Simulation summary

Within PBE+D3(BJ), InGa5Se4S2 (Cm) (+2.4% biaxial strain in the (100) plane) is found to have a mean atomic volume of 24.8 Å³/atom. Within SevenNet-0 (machine-learned potential), Fe2Co3Ni3 (Pmmm) (+3% biaxial strain in the (001) plane) is found to have a mean atomic volume of 11.1 Å³/atom. Within LDA, ordered SnS0.6Se1.4 (P3m1) is found to have a mean atomic volume of 23.7 Å³/atom. Ga3As2Sb (I-4m2) was studied in PBE, where its mean atomic volume equals 25.8 Å³/atom. MnLiAsO4 (Pnma) (+1% uniaxial deformation along [001]) was studied in PET-OMat-S (machine-learned potential) (remark: not the ground state), where its mean atomic volume equals 12.2 Å³/atom. Cr3VNa4O8 (C2/m) was studied in PBE+U, where its mean atomic volume equals 10.8 Å³/atom. PbGe9 (Imm2) was studied in GFN1-xTB (tight binding), where its mean atomic volume equals 25.7 Å³/atom. Within PBE, InGaZnO4 (R3m) (-0.75% uniaxial strain along [1-100]) is found to have a mean atomic volume of 12.2 Å³/atom.